Simulation summary

Compound; Space group; System; Functional; Remark; Result
CsBr; No. 194; (11-20) surface plane, 12.4 Å film; MS2; -; E_vac − E_CBM 1.04 eV
Au4AgSn; No. 12; -; HSE; doubtful: it includes the strain energy of another functional's geometry; ΔEf -0.06 eV per atom
Mg6Rh2Pd; No. 164; (0001) surface plane, 16.9 Å film; r²SCAN; -; "mean nearest-neighbour distance 2.664 Å; slab thickness d between the centres of the outermost atoms 15.70 Å; smallest interatomic separation 2.540 Å"
Sc2SbTe; P4/mmm; S substituting for Te, 1 in 8; HSE; doubtful; density of electronic states g(E) within roughly 0.4 eV on either side of the Fermi level 0.354 states/eV per atom
CuNb2O6; -; (100) film, about 11 Å thick (on the ordered crystal's own axes); N12; not the ground state; E_vac − E_CBM 5.70 eV
Ba2CaAg2S4; No. 12; (0 1 0) surface plane, 6.1 Å film; HSE12; doubtful: it includes the strain energy of another functional's geometry; specific surface energy 0.89 J m⁻²
Ag3Al5; No. 123; (1 1 0) surface plane, 6.1 Å film; r²SCAN; -; "mean nearest-neighbour distance 2.807 Å; slab thickness d between the centres of the outermost atoms 4.072 Å; smallest interatomic separation 2.793 Å"
CoPd2; No. 12; (0 0 1) surface plane, 17.8 Å film; GGA-PBEsol; -; specific surface energy 1.63 J m⁻²
CdSn3Te4; P4/mmm; (110) surface, 6.2 Å film; HSE; doubtful: it includes the strain energy of another functional's geometry; specific surface energy 0.11 J m⁻²
CoPtSe4; -; nanosheet; BEEF-vdW; -; electron work function 5.74 eV
post-titanite CaGe2O5; -; substitutional selenium on the germanium site (Se_Ge) (6-fold site), 1 in 8; RS-DDH; -; "theoretical largest gap near EF 4.646 eV; theoretical electronic gap between occupied and empty levels 4.646 eV"
GdB4; No. 127; substitutional calcium on the gadolinium site (Ca_Gd), 1 in 8; HSE; -; "density of electronic states g(E) within roughly 0.4 eV on either side of the Fermi level 0.105 states/eV per atom; spin polarization near the Fermi level -7.02 %; cell spin magnetic moment 49.44 μ_B; largest atomic spin magnetic moment 7.048 μ_B"